* Na6AsPS8 in Pm, +2% [001] uniaxial strain, lateral dimensions fixed: PBEsol computed smallest direct gap 2.129 eV
* SiSb4Te7 in P-3m1: r²SCAN computed smallest direct gap 0.268 eV